[PET-MAD-S 1.6 (machine-learned potential)] B5As3Sb2 (space group C2): lowest zone-centre optic mode frequency (negative when imaginary) = 155.8 cm⁻¹
[PET-OMAD-S (machine-learned potential)] BaHfWN4 (space group P21/m): lowest zone-centre optic mode frequency (negative when imaginary) = -48.85 cm⁻¹
[MACE-MPA-0 (machine-learned potential)] Co3GaAl2 (space group P4/mmm): lowest zone-centre optic mode frequency (negative when imaginary) = 139.4 cm⁻¹
[DFT (PBEsol)] PdNiGe2 (space group P21/m): lowest zone-centre optic mode frequency (negative when imaginary) = 94.69 cm⁻¹
[DFT (PBEsol)] BaPdNiGa (space group R3m): lowest zone-centre optic mode frequency (negative when imaginary) = 52.33 cm⁻¹
[DFT (PBEsol)] MnAgAl2 (space group P4/mmm): lowest zone-centre optic mode frequency (negative when imaginary) = 79.79 cm⁻¹
[DFT (PBEsol)] MnRhCoGa (space group F-43m): lowest zone-centre optic mode frequency (negative when imaginary) = 206.8 cm⁻¹
[EAM (force field)] Co2PdNi4 (space group R3m): lowest zone-centre optic mode frequency (negative when imaginary) = 52.22 cm⁻¹
[PET-OMat-S (machine-learned potential)] KNaTeBr6 (space group P312): lowest zone-centre optic mode frequency (negative when imaginary) = 16.15 cm⁻¹
[DFT (PBEsol)] Sc5Ga2N7 (space group C2/m): lowest zone-centre optic mode frequency (negative when imaginary) = 88.07 cm⁻¹
[DFT (PBEsol)] Ti2N2O (space group Cmc21): lowest zone-centre optic mode frequency (negative when imaginary) = 106.0 cm⁻¹
[MACE-MPA-0 (machine-learned potential)] La5Ga4Al (space group P4/mmm): lowest zone-centre optic mode frequency (negative when imaginary) = 40.05 cm⁻¹